Calculated properties

r2SCAN predicts that Ti3ZnN (Cmcm) has a volume of 13.5 Å3/atom.
r2SCAN+rVV10 predicts that C$_7$H$_9$NO$_4$S (P$\bar{1}$, #2) has a bulk-to-shear modulus ratio of 1.97, a longitudinal wave velocity of 4.41 km s⁻¹, a transverse sound velocity of 2.43 km s⁻¹, an average elastic wave velocity v$_m$ of 2.71 km s⁻¹, a Debye temperature T$_D$ of 391 K and a minimum lattice thermal conductivity κ$_{min}$ of 1.2 W/(m·K).
r2SCAN predicts that hcp Pd (P6$_3$/mmc, #194) has a reflectance at 450 nm of 65 %, a reflectance at 550 nm of 66 %, a reflectance at 633 nm of 68 % and a reflectance at 650 nm of 69 %.
r2SCAN gives CaAu2 (P6/mmm) an average Bader volume per Ca atom of 13.7 Å³ and an average Bader volume per Au atom of 27.0 Å³.
r2SCAN gives Tm2Pd2In (P4/mbm) a ΔH$_f$ of -0.97 eV atom⁻¹.
r2SCAN predicts that Au$_3$Zn$_8$ (C2/m, #12) has a 5d-projected local density of states at the Fermi level per eV per gold atom of 0.035 and a 3d-projected local density of states at the Fermi level per eV per zinc atom of 0.003.
r2SCAN+U gives Rb2CrO3 (C2/c) a Cr magnetic moment of 1.59 Bohr magnetons.
r2SCAN gives Ca$_3$PdAg$_2$ (Cmmm, #65) a width of the hyperbolic frequency range of 0.00 eV and a mean interband ε″ (800–2500 nm) of 16.
r2SCAN predicts that Nb$_{12}$P$_7$ (P$\bar{6}$, #174) has a closest Nb–P contact distance of 2.50 Å.
r2SCAN gives Hf$_2$Nb$_4$Al$_3$C$_3$ (C2/c, #15) a V$_{zz}$(Hf) of 8.60 ×10²¹ V/m², a η of the EFG at Hf of 0.25, a magnitude of e²qQ/h at the Hf site of 701 MHz and a frequency of the uppermost Hf NQR line of 149 MHz.
r2SCAN gives Ca2HfH8 (Imm2) an energy above the convex hull of 0.0 meV atom⁻¹, a cohesive energy E$_c$ of 3.22 eV atom⁻¹, a ρ of 4.27 g/cm^3 and a SOC-corrected formation energy of -0.560 eV atom⁻¹.
HSE06 predicts that NiPd2Pt6 (C2/m) has a calculated band-gap energy of 0.00 eV.
r2SCAN gives Ag5ClF4 (I4/m) an occupation n_4d per Ag atom of 9.9, a barycentre of the filled part of the Ag 4d band referenced to the valence band edge E$_v$ of -1.67 eV, an occupation n_3p per Cl atom of 5.5, a barycentre of the filled part of the Cl 3p band referenced to the valence band edge E$_v$ of -4.08 eV, an occupation n_2p per F atom of 5.7 and a barycentre of the filled part of the F 2p band referenced to the valence band edge E$_v$ of -4.01 eV.
HSE06 predicts that KNa$_2$PuO$_5$ (Immm, #71) has a calculated band-gap energy of 3.30 eV.
r2SCAN+U shifted to the HSE06 gap predicts that KCeIn$_2$Br$_6$ (R3, #146) has an energy at which direct absorption first reaches 1 per micrometre of 4.37 eV, a calculated absorption onset energy minus bandgap of 0.44 eV, an energy at which direct absorption first reaches 10 per micrometre of 5.67 eV, a direct absorption coefficient at 589 nm of 0.00 per μm and a theoretical maximum power conversion efficiency of a 0.5 μm thick solar cell from direct absorption of 0.0 %.
r2SCAN gives Cu$_{10}$Zn$_4$FeGe$_5$S$_{20}$ (C2, #5) an n-type DOS effective mass of 4.6 m_0, an effective DOS N$_c$ (T = 300 K) of 2.5e+20 per cm³, a separation between the lowest conduction band and the next one of the same spin of 0.04 eV, a m$_h$ of 1.0 m_0, a hole density-of-states effective mass of 1.6 m_0 and an effective density of states at the valence band edge at 300 K of 4.9e+19 per cm³.
r2SCAN+rVV10 predicts that La4Te7 (P-42m) has a volume-normalized absorption cross section of a small nanosphere in water (400–700 nm) of 5.9 μm²/μm³ and a volume-normalized absorption cross section of a small nanosphere in water (700–1350 nm) of 12 μm²/μm³.
r2SCAN predicts that Hf$_3$NbZn$_{12}$ (P4/mmm, #123) has a bulk modulus B$_0$ of 118 GPa.
r2SCAN+rVV10 gives tiemannite (HgSe) an occupation n_5d per Hg atom of 10, an occupied Hg 5d band centre relative to E$_F$ of -6.68 eV, an occupation n_4p per Se atom of 4.9 and an occupied Se 4p band centre relative to E$_F$ of -2.62 eV.
r2SCAN predicts that CaMgP (I4/mmm, #139) has an interband part of Im ε(ω) at a photon energy of 0.5 eV of 1.6, an interband part of Im ε(ω) at a photon energy of 0.75 eV of 1.5, an interband part of Im ε(ω) at a photon energy of 1 eV of 2.0, an interband part of Im ε(ω) at a photon energy of 1.25 eV of 4.5, an interband part of Im ε(ω) at a photon energy of 1.5 eV of 5.7 and an interband part of Im ε(ω) at a photon energy of 2 eV of 9.9.
r2SCAN predicts that Fr$_3$AmF$_8$ (I4/mmm, #139) has a magnitude of the Am spin magnetic moment with spin-orbit coupling of 3.61 Bohr magnetons and a net spin magnetic moment including spin–orbit interaction of 3.83 μB per formula unit.
r2SCAN gives Sc$_8$P$_4$S$_3$ (C2/m, #12) a wavelength of the reflectance dip of 630 nm and a R$_{min}$ at the reflectivity dip of 24 %.
r2SCAN predicts that MgAu3In (P21/m) has an unscreened plasma frequency of 6.01 eV, a root mean square (RMS) electron velocity on the Fermi surface of 9.56 ×10⁵ m/s, a product of electrical resistivity ρ and carrier mean free path λ of 13.8 ×10⁻¹⁶ Ω m², a minimum plasma frequency of 4.71 eV, an ω$_p$,max of 6.72 eV and an electrical resistivity times electron mean free path (ρ·λ) for transport along the best axis of 11.8 ×10⁻¹⁶ Ω m².
r2SCAN gives ZrTa$_2$C$_2$ (Immm, #71) a ρλ along the worst axis of 27.5 ×10⁻¹⁶ Ω m².